compound & space group & system & method & remark & result \\
\hline
amorphous indium gallium zinc oxide with an atomic ratio of In:Ga:Zn = 1:1:4 & - & interstitial H (charge 0; as H on metal; nearest metals Zn at 1.7 Å, Zn at 1.7 Å, Zn at 3.3 Å, Ga at 3.4 Å and In at 3.5 Å) & LAK on r2SCAN geometries & not checked against measurements; a learned potential made the glass; the structure isn't a minimum in HSE06; this form is never the stable one in HSE06 & standard deviation of the complete electron paramagnetic resonance line shape from hyperfine coupling to indium, gallium and hydrogen nuclei 11.4 mT; standard deviation of the full EPR spectrum due to In, Ga and H hyperfine splittings excluding the largest-contributing nucleus 8.7 mT; PR_spin (fraction of cell, ≈160 atoms) 0.084 \\
an isolated pair of neutral P and Co atoms & - & lowest electronic state found, classical scattering by the repulsive part of the potential, by centre-of-mass energy & scalar-relativistic MP2 & not checked against measurements; less sure, as one determinant describes the pair poorly; far from CCSD(T), as second order isn't enough & diffusion cross section at 100 eV 2.80 Å²; diffusion cross section at 300 eV 1.75 Å²; diffusion cross section at 1000 eV 0.884 Å²; diffusion cross section at 3000 eV 0.410 Å² \\
monoclinic HfO$_2$ & P2$_1$/c, no. 14 & arsenic atom occupying a hafnium lattice site, net spin 0 μB at charge -3 and 1 μB at charge -4 & r2SCAN & one charge is never the lowest (negative U); the same atoms are lower as another defect; a lower electronic state was found; it has rearranged away from the named sites; one charge would lose its carrier to a band; from an extrapolated curve; such values missed their lab check & reorganisation energy λ for q = -4, starting at the q = -3 equilibrium geometry 3.01 eV \\
amorphous indium gallium zinc oxide with an atomic ratio of In:Ga:Zn = 2:3:1 & - & O atom (neighbours In at 2.11 Å (which has 5 O), Ga at 2.14 Å (5 O), In at 2.20 Å (6 O), In at 2.36 Å (4 O); 3.3 Å from the defect) at an O vacancy holding one H (charge 0; as H on metal; the missing O was bonded to 1 In and 2 Ga; nearest metals In at 1.8 Å, Ga at 1.9 Å, Ga at 2.4 Å, Zn at 2.8 Å and In at 3.0 Å) & HSE06 on r2SCAN geometries & a learned potential made the glass; this form is never the stable one in HSE06 & s-like net spin within the atom's PAW radius 0.008 electrons; spin-up minus spin-down p occupancy of the atom's PAW sphere 0.063 electrons \\
Si & - & interstitial scandium atom, charge 0, spin 3/2, about Td symmetry, nucleus: Si with 4 Si at 2.35 to 2.36 Å, 8.06 Å from the atom with the most spin, mean of 24 alike & r2SCAN on HSE06 geometries & the ground state is unsure; sensitive to the k-mesh & spin density integrated over the atom's Voronoi cell 0.007 electrons \\
adsorbed H atom on C-precovered Mo(110), C precoverage 5.3 × 10¹⁴ cm⁻² & - & 1.12 nm² cell & optB88-vdW//rev-vdW-DF2 & the same calculation in rev-vdW-DF2 missed its lab check on clean surfaces; the surface itself rearranges; the layer rearranges into a lower form than its reference & formation energy referenced to gas-phase H$_2$ -0.82 eV; coverage-induced change in adsorption energy from the clean surface (positive if weaker) -0.15 eV \\
gaseous Pd(O2CH)2 & - & name: bis(formato)palladium & ωB97M-V//ωB97X-D3(BJ) & - & Pd 4d weight in the hole orbital created by vertical ionization 74 %; O 2p weight in the hole orbital created by vertical ionization 17 %; r$_{rms}$ of the orbital vacated on vertical ionisation 1.3 angstrom \\
am-InGaZnO$_4$ & - & O atom (bonded to 3 In and 1 Ga; 2.99 Å from the defect) at interstitial H (charge -1; as H on metal; nearest metals Zn at 1.6 Å, Zn at 1.8 Å, Ga at 2.6 Å, Zn at 2.7 Å and In at 3.2 Å) & r2SCAN & not checked against measurements; a learned potential made the glass; usually not the lowest form at this charge; without the cell's charged background, about 0.2 eV higher per unit of positive charge; with the core hole its sign may differ & initial-state contribution to the O 1s binding energy shift from the average over O atoms in the defect-free film 0.16 eV; O 1s binding energy shift in the initial-state approximation, relative to the same atom without the defect 0.04 eV \\